Simulation summary

HSE06 on r2SCAN geometries run on amorphous In-Ga mixed oxide with a molar In-to-Ga ratio of 3:1, O atom (bonded to 2 In and 1 Ga; 3.45 Å from the defect) at interstitial H (charge +1; as a hydroxyl; nearest metals Ga at 2.5 Å, In at 2.7 Å, Ga at 2.9 Å, Ga at 3.2 Å and In at 3.2 Å) (remark: such values missed their lab check; a learned potential made the glass) finished: C_Q(¹⁷O) = 6.08 MHz
HSE06 run on Al1 N1, H_i–O_N, lowest-energy structure taken separately for each charge (remark: not checked against measurements) finished: ΔE^f (q = 0, hydrostatic, ΔV/V0 = -1.5%) = 46 meV, ΔE^f (q = 0, hydrostatic, ΔV/V0 = +1.5%) = -47 meV, strain-induced shift in formation energy under -2% in-plane biaxial strain on (001), charge state q = 0 = -16 meV, strain-induced shift in formation energy under +2% in-plane biaxial strain on (001), charge state q = 0 = -24 meV, ΔE_form (-1% strain, uniaxial stress ∥ [100], q = 0, most stable orientation) = 0 meV, ΔE_form (+1% strain, uniaxial stress ∥ [100], q = 0, most stable orientation) = -2 meV
r2SCAN run on amorphous mixed oxide of indium, gallium and zinc in the atomic proportions 4:1:1, O atom (bonded to 4 In; 2.96 Å from the defect) at an O vacancy holding one H (charge +1; as H on metal; the missing O was bonded to 3 In and 1 Zn; nearest metals Zn at 1.9 Å, In at 2.1 Å, In at 2.2 Å, In at 2.4 Å and In at 3.6 Å) (remark: not checked against measurements; a learned potential made the glass; without the cell's charged background, about 0.2 eV higher per unit of positive charge; with the core hole its sign may differ) finished: O 1s BE shift (initial state only) vs. mean O BE of the defect-free film = 0.23 eV, initial-state chemical shift of the O 1s XPS binding energy from the same atom's defect-free value = 0.17 eV
r2SCAN run on 4H-SiC in P63mc, Os on Si's site, on the hexagonal site of Si, net spin 0 μB at charge 0 and 1 μB at charge -1 (remark: such energies were too low in their lab check) finished: vertical defect-to-conduction-band transition energy, initial charge -1 = 0.42 eV, vertical optical emission energy, defect to valence band, charge -1 before capture = 2.18 eV
r2SCAN-D4/SMD//B3LYP-D4 with 12 explicit outer waters run on aqueous ligand substitution [SnF3(OH)(H2O)2] + HF → [SnF4(H2O)2] + H2O (remark: not checked against measurements, and ωB97M-V/SMD's mean absolute error on binding constants is 1.8 log units) finished: log_10 K (25 °C) = 2.4
r2SCAN-D4/SMD//B3LYP-D4 run on OH⁻-induced rupture of the Si–C bond of Si(OH)3-CH2SiH3 (a molecular model of SiC or SiCO) in aqueous media, 6 extra explicit H2O, [etchant] = 1 M, associative pathway (remark: this method missed its lab check) finished: Gibbs free energy of the reactant complex relative to the separated reactants at 25 °C = -22.6 kJ/mol, G(TS1) − G(separated reactants) for Si–O formation at 25 °C = 45.5 kJ/mol, ΔGIM relative to the sum of the isolated reactants (adduct intermediate, T = 25 °C) = 26.0 kJ/mol, Gibbs free energy of TS2 (Si–C bond cleavage with H transfer) relative to the separated reactants at 25 °C = 91.4 kJ/mol, Gibbs free energy of the product complex relative to the separated reactants at 25 °C = -96.0 kJ/mol
TASK on r2SCAN+rVV10 geometries run on 2H polytype of MoSe2 (P63/mmc) with phosphorus replacing 6.25% of the selenium (2.0×10²¹ dopant atoms per cm³), layered bulk, neutral dopants in a periodic supercell, undoped r2SCAN+rVV10 lattice parameters, without SOC (remark: not checked against measurements; its carriers are neither clearly free nor bound) finished: dopant-induced CB edge shift (host-core reference) = 0.063 eV, fraction of spectral weight preserved at the conduction band edge = 93 %, CBM weight on P = 0.6 %
ωB97M-V//ωB97X-D3(BJ) run on gas-phase dissociative electron attachment e⁻ + P(tBu)Cl2 → P(tBu)Cl + Cl⁻ (remark: not checked against measurements) finished: Eth (thermochemical, 0 K) = -0.03 eV
PBE0-D3(BJ) run on gaseous YCl2(OtBu) finished: dipole moment μ = 3.53 D, energy of the highest occupied molecular orbital = -8.22 eV, calculated E_gap (HOMO-LUMO) = 5.98 eV, zero-point energy (ZPE) = 333.8 kJ/mol, S°_298 = 474 J/(mol K), strongest infrared absorption peak, harmonic wavenumber = 1057 cm-1
scalar-relativistic r2SCAN run on single gas-phase pair of neutral Mg and Lu atoms, lowest-energy electronic state found finished: E_HOMO at R = 0.25 Å = -3.57 eV, E_HOMO at R = 0.3 Å = -3.00 eV, E_HOMO at R = 0.35 Å = -2.85 eV, E_HOMO at R = 0.4 Å = -2.77 eV, E_HOMO at R = 0.45 Å = -2.73 eV, E_HOMO at R = 0.5 Å = -2.72 eV
rev-vdW-DF2 on r2SCAN+rVV10 geometries run on one K atom on free-standing monolayer 1T-PtSe2 with one Se vacancy in the upper face (remark: not checked against measurements; may not be converged) finished: crossing barrier from the upper face to the lower face, with the landed adatom as initial state = 3.90 eV, Ea for penetration of the sheet from below, from the landing site = 3.51 eV
HSE06 (relaxed in HSE06) run on interstitial N2 in low-density a-InGaZnO4 (5.53 g/cm³), adjacent to a void, where the charge 0 state is an N2 molecule with no metal bound to either N, Fermi energy at the conduction band edge, relative to gaseous N2 (remark: a learned potential made the glass; not checked against measurements; without dispersion; one site in one model) finished: defect formation energy, q = 0 = 0.81 eV
ωB97M-V//ωB97X-D3(BJ) run on the gas-phase dissociation RhCp(py)⁺ (rearranged) → RhCp⁺ + pyridine, py: pyridine (remark: not checked against measurements) finished: 0 K dissociation energy = 2.23 eV
HSE06 on r2SCAN+rVV10 geometries run on free-standing rutile (P42/mnm) GeO2(001) slab with 7 cation layers, uncovered surfaces (remark: this method missed its lab check; the k-mesh can miss a band edge) finished: IP (bulk VBM, average of both sides) = 8.08 eV
scalar-relativistic r2SCAN run on single gas-phase pair of neutral Cs and Hf atoms, zero of energy at infinitely separated atoms, lowest electronic state obtained (remark: not checked against measurements; lacks spin-orbit coupling, which matters here) finished: E_int at R = 1.2 Å = 137.7 eV, E_int at R = 1.3 Å = 94.50 eV, E_int at R = 1.4 Å = 64.83 eV, E_int at R = 1.5 Å = 44.81 eV, E_int at R = 1.6 Å = 31.13 eV, E_int at R = 1.8 Å = 14.73 eV
harmonic transition-state theory on optB88-vdW//rev-vdW-DF2 run on *AlH3 → *AlH2 + *H over Ru(0001) (remark: the same calculation in rev-vdW-DF2 missed its lab check on barriers) finished: 200 °C forward rate constant, log10(k/s⁻¹) = 13.0, 300 °C forward rate constant, log10(k/s⁻¹) = 13.1, 400 °C forward rate constant, log10(k/s⁻¹) = 13.1, lg(k_rev/s⁻¹) at 300 °C, site-normalised, unit coverages = 12.8, base-10 logarithm of the reactive sticking coefficient at 300 °C = 0.0